Simulation summary

Q: What does PBE give for Zr2GeSiO8 (I-4) (remark: doubtful: it includes the strain energy of another functional's geometry)?
A: The formation energy per atom is -2.76 eV atom⁻¹.

Task: estimate the r2SCAN result for Nb substituting for Ti in Ba2TiRuO6 (P4/mmm) (1 in 4).
Answer: mean density of states in a window of roughly ±0.4 eV centred on EF 0.163 states/eV per atom, spin polarisation of the electronic states near the Fermi level -61.03 % and largest atomic spin magnetic moment 1.030 μB

Task: estimate the r2SCAN result for Co2NiSi6 (100) (I4/mmm) (5.6 Å film) (remark: doubtful: the cells may differ in a second way, such as a distortion that only some of them made, so their differences needn't come from the stated change).
Answer: mean density of states in a window of roughly ±0.2 eV centred on EF 0.402 states/eV per atom

Q: What does PBEsol give for P substituting for N (next to 6 Ti) in Ti3Nb2N5 (I4/mmm) (10% P)?
A: The length of lattice vector a is 3.096 angstrom, the cell parameter along the c axis is 21.65 angstrom, the ⟨dNN⟩ (dopant site, 6-fold coordination) is 2.229 angstrom and the atomic volume change ΔΩ/Ω0 is 5.595 %.

Task: estimate the PBE result for a neutral missing Cd atom in PbCdTe2 (R-3m) (28-atom cell).
Answer: mean outward relaxation of the nearest neighbours around the defect 0.091 angstrom and maximum host-atom displacement 0.112 angstrom

Task: estimate the LAK result for a film, in (110) orientation, of KNaH2 (about 10 Å thick ({100} on the underlying cubic axes), with Rb for the outermost K).
Answer: conduction band minimum below the vacuum level 0.46 eV

Q: What does PBE give for the (001) surface of MoPt2-type VPt2 (Immm) (16.8 Å film)?
A: The computed energy gap is 0.00 eV.

Q: What does vdW-DF-C09 give for neutral Nb on the Hf site in HfTaNb2N4 (Pmm2) (32-atom cell, from the pure elements) (remark: doubtful: it includes the strain energy of another functional's geometry)?
A: The E_f is 0.87 eV.

Task: estimate the PBEsol result for a (010) slab of FeB4 (iron tetraboride) (Pnnm) (13.2 Å film) (remark: doubtful).
Answer: largest atomic spin magnetic moment 0.458 μB

Q: What does PBE give for Sr2ZrSnO6 (Fm-3m)?
A: The isotropic aggregate VP is 6.835 km/s, the isotropic aggregate VS is 3.959 km/s and the ΘD (elastic) is 538.6 K.

Q: What does r2SCAN give for YSc2In2N5 (C2/m)?
A: The computed minimum direct band gap is 1.877 eV.

Q: What does PBEsol give for a neutral missing Mg atom in perovskite potassium magnesium fluoride (40-atom cell)?
A: The net spin magnetization integrated over the cell is 2 μB and the largest atomic spin magnetic moment is 0.195 μB.